Computed values

At the WC level, Ti2PtNiSi4 (space group Pm) ((010) in-plane biaxial strain of +0.5%) shows a N(E) within ~0.2 eV of E_F of 0.605 states/eV per atom.
At the PBE level, BaTiTe3 (space group P6_3/mmc) (biaxially strained by +2% in the (0001) plane, cell otherwise fixed) shows a N(E) within ~0.2 eV of E_F of 0.445 states/eV per atom, an E_strain of 5.663 meV/atom and an average in-plane stress (tensile positive) of 1.359 GPa.
At the r2SCAN level, Ge2Al2Se5 (space group P-3m1) (remark: doubtful) shows a N(E) within ~0.2 eV of E_F of 0.030 states/eV per atom.
At the PBEsol level, TaNb2WC4 (space group Pmm2) ((001) in-plane biaxial strain of +1.5%) shows a N(E) within ~0.2 eV of E_F of 0.656 states/eV per atom, an E_strain of 10.42 meV/atom and an average in-plane stress (tensile positive) of 10.30 GPa.
According to optB88-vdW, PtGe2Se3 (space group Immm) has a N(E) within ~0.2 eV of E_F of 0.368 states/eV per atom.
At the LDA level, Cr2PSi (space group P-6m2) shows a N(E) within ~0.2 eV of E_F of 0.547 states/eV per atom and an average Fermi velocity of 2.719 10⁵ m/s.
According to r²SCAN+rVV10, Fe2PtCo (space group Pmmm) has a N(E) within ~0.2 eV of E_F of 0.804 states/eV per atom, an average Fermi velocity of 3.549 10⁵ m/s, a spin polarization near the Fermi level of -67.32 % and a maximum spin magnetic moment on a single atom of 3.026 μ_B.
According to rSCAN, LiPtIn2 (space group Fm-3m) has a N(E) within ~0.2 eV of E_F of 0.231 states/eV per atom and an average Fermi velocity of 11.81 10⁵ m/s.
According to PBE, L11 PtCu (space group R-3m) (+2% uniaxial deformation along [0001], cell otherwise fixed) has a N(E) within ~0.2 eV of E_F of 0.438 states/eV per atom, an average Fermi velocity of 7.439 10⁵ m/s, an E_strain of 5.301 meV/atom and an applied uniaxial stress (σ > 0 for tension) of 5.861 GPa.
At the PBEsol level, AgCuPdSn (space group Pm) (-1.2% biaxial strain in the (100) plane) shows a N(E) within ~0.2 eV of E_F of 0.345 states/eV per atom, an E_strain of 2.542 meV/atom and an average in-plane stress (tensile positive) of -2.092 GPa.
According to PBEsol, TaSi3C4 (space group Pm) has a N(E) within ~0.2 eV of E_F of 0.225 states/eV per atom.
According to RPBE, Ti2MnCo (space group P4/mmm) has a N(E) within ~0.2 eV of E_F of 0.512 states/eV per atom and an average Fermi velocity of 2.422 10⁵ m/s.
At the PBEsol level, Ta4NbC5 (space group R-3m) shows a N(E) within ~0.2 eV of E_F of 0.354 states/eV per atom.
According to PBEsol, KNaVF6 (space group F-43m) ((001) in-plane biaxial strain of +1%) has a N(E) within ~0.2 eV of E_F of 0.821 states/eV per atom, a spin polarization near the Fermi level of 100 %, a maximum spin magnetic moment on a single atom of 0.945 μ_B, an E_strain of 0.294 meV/atom and an average in-plane stress (tensile positive) of 0.756 GPa.
At the LDA (VWN) level, W4MoN5 (space group Cm) (at p = 12 GPa) shows a N(E) within ~0.2 eV of E_F of 0.512 states/eV per atom.
According to LDA, YB6 (space group Pm-3m) has a N(E) within ~0.2 eV of E_F of 0.118 states/eV per atom.
According to LDA, Mo4IrPt2Ag (space group Pmm2) (-0.75% biaxial strain in the (001) plane) has a N(E) within ~0.2 eV of E_F of 0.658 states/eV per atom, an E_strain of 3.034 meV/atom and an average in-plane stress (tensile positive) of -4.636 GPa.
At the optB88-vdW level, V2O5 (space group I4/mmm) (at the lattice parameters of Ta2O5) shows a N(E) within ~0.2 eV of E_F of 0.408 states/eV per atom and a maximum spin magnetic moment on a single atom of 0.143 μ_B.
According to PBEsol, a 2D slab of TiVSnS6 (biaxial strain ε_∥ = -2%) has a N(E) within ~0.2 eV of E_F of 0.420 states/eV per atom, an E_strain of 7.294 meV/atom and a mean in-plane stress (σ_xx + σ_yy)/2 (negative in compression) of -1.859 N/m.
According to PBE+SOC, Ti2SiGe (space group Pmmm) has a N(E) within ~0.2 eV of E_F of 0.606 states/eV per atom.
At the PBEsol level, AgCu5Sn2 (space group Pmm2) (biaxially strained by +1.6% in the (001) plane, cell otherwise fixed) shows a N(E) within ~0.2 eV of E_F of 0.249 states/eV per atom and an average in-plane stress (tensile positive) of 3.964 GPa.
At the PBEsol level, AgCo3 (space group Pm-3m) (at the lattice parameters of RhCo3) shows a N(E) within ~0.2 eV of E_F of 1.112 states/eV per atom, an average Fermi velocity of 3.088 10⁵ m/s, a spin polarization near the Fermi level of -75.13 % and a maximum spin magnetic moment on a single atom of 1.727 μ_B.
At the BLYP level, Ag3Fe (space group Fm-3m) shows a N(E) within ~0.2 eV of E_F of 0.784 states/eV per atom, an average Fermi velocity of 3.971 10⁵ m/s, a spin polarization near the Fermi level of -63.40 % and a maximum spin magnetic moment on a single atom of 3.033 μ_B.
According to PBE, TaW4Nb3 (space group Cmmm) (+6.75% shear deformation between [001] and [010]) has a N(E) within ~0.2 eV of E_F of 0.701 states/eV per atom, an E_strain of 25.17 meV/atom and a tangential stress of 6.880 GPa.